Calculated properties

r²SCAN + T-matrix and Boltzmann transport predicts that interstitial Ti in c-boron nitride (neutral) (remark: this method missed its lab check) has a number density of defects degrading the 300 K lattice thermal conductivity by 10% of 2.6e+18 cm^-3 and a number density of defects degrading the 300 K lattice thermal conductivity by 50% of 3.7e+19 cm^-3. PBEsol (partly with r²SCAN force constants) + T-matrix and Boltzmann transport predicts that Co on Si's site in 3C-SiC (F-43m) (neutral, 1 unpaired electron) (remark: the same calculation in r2SCAN missed its lab check; leaves out scattering by the defect's spin or reorientation; rough, as its spin state depends on the k-points; rough, as an atom is too loosely held to be harmonic) has a number density of defects degrading the 300 K lattice thermal conductivity by 10% of 5.6e+17 cm^-3 and a number density of defects degrading the 300 K lattice thermal conductivity by 50% of 1.3e+19 cm^-3. PBEsol (partly with r²SCAN force constants) + T-matrix and Boltzmann transport gives Cr replacing Ga in gallium(III) nitride (neutral, 3 unpaired electrons, averaged over directions) (remark: the same calculation in r2SCAN missed its lab check; leaves out scattering by the defect's spin or reorientation; from a small supercell, whose images affect the defect strongly; the force constants are rough; sensitive to a small gap between the defect's levels) a number density of defects degrading the 300 K lattice thermal conductivity by 10% of 4.8e+18 cm^-3 and a number density of defects degrading the 300 K lattice thermal conductivity by 50% of 7.9e+19 cm^-3. PBEsol (partly with r²SCAN force constants) + T-matrix and Boltzmann transport predicts that interstitial Al in magnesia (charge +1, no free-carrier scattering) (remark: the same calculation in r2SCAN missed its lab check on dopants that give free carriers; the defect's scattering is probably a little low) has a number density of defects degrading the 300 K lattice thermal conductivity by 10% of 9.9e+18 cm^-3 and a number density of defects degrading the 300 K lattice thermal conductivity by 50% of 1.3e+20 cm^-3.